First-principles data

PBE gives InAl2P3 in P3m1 ((0001) plane strained biaxially by -3.6%) a hole mass (harmonic mean over directions) of 0.321 m_e, an energy relative to the unstrained cell of 31.18 meV/atom and a mean in-plane stress, positive in tension of -6.339 GPa. PW91 gives Na3SbO4 in P-43n (-2% biaxial strain in the (111) plane) a hole mass (harmonic mean over directions) of 3.077 m_e, an energy relative to the unstrained cell of 1.444 meV/atom and a mean in-plane stress, positive in tension of -0.719 GPa. r2SCAN gives a 2D sheet of Bi2InSbSe6 a hole mass (harmonic mean over directions) of 0.920 m_e. PBE predicts that AlGa3N4 in P3m1 (uniaxial strain ∥ [11-20]: -2.25%, transverse dimensions constant) has a hole mass (harmonic mean over directions) of 0.534 m_e. PBE gives BaO2 in Pnma (at 4.5 GPa) (remark: doubtful) a hole mass (harmonic mean over directions) of 2.410 m_e. PBE gives GeSi5C5Sn in R3 ((0001) plane strained biaxially by -2%) a hole mass (harmonic mean over directions) of 0.591 m_e, an energy relative to the unstrained cell of 14.80 meV/atom and a mean in-plane stress, positive in tension of -9.483 GPa. SCAN gives In3BN4 in P3m1 a hole mass (harmonic mean over directions) of 0.167 m_e. rSCAN gives Ge3Si3N8 in R-3m a hole mass (harmonic mean over directions) of 0.820 m_e.